{"compound": "Cs2KRhF6", "space_group": "#225", "system": "electrons as charge carriers", "method": "r2SCAN + SOC", "(PF/τ)_max (300 K) [×10¹⁰ W/(m K² s)]": 14, "(PF/τ)_max (600 K) [×10¹⁰ W/(m K² s)]": 15, "(PF/τ)_max (900 K) [×10¹⁰ W/(m K² s)]": 12}
{"compound": "monoclinic NaSbS2", "system": "valence-band holes", "method": "r2SCAN + SOC", "maximum power factor divided by relaxation time at 300 K with a Seebeck coefficient magnitude of at least 100 μV/K [×10¹⁰ W/(m K² s)]": 2.9, "maximum power factor divided by relaxation time at 600 K with a Seebeck coefficient magnitude of at least 100 μV/K [×10¹⁰ W/(m K² s)]": 8.2, "maximum power factor divided by relaxation time at 900 K with a Seebeck coefficient magnitude of at least 100 μV/K [×10¹⁰ W/(m K² s)]": 22}
{"compound": "langasite-type La3Zn3Ge2SbO14", "system": "electrons as charge carriers", "method": "r2SCAN + SOC", "(PF/τ)_max (300 K) [×10¹⁰ W/(m K² s)]": 2.8, "(PF/τ)_max (600 K) [×10¹⁰ W/(m K² s)]": 7.4, "(PF/τ)_max (900 K) [×10¹⁰ W/(m K² s)]": 13}
{"compound": "HgGeTe", "space_group": "#156", "system": "electrons as charge carriers", "method": "HSE06 + SOC", "(PF/τ)_max (300 K) [×10¹⁰ W/(m K² s)]": 0.96, "(PF/τ)_max (600 K) [×10¹⁰ W/(m K² s)]": 3.1, "(PF/τ)_max (900 K) [×10¹⁰ W/(m K² s)]": 6.4}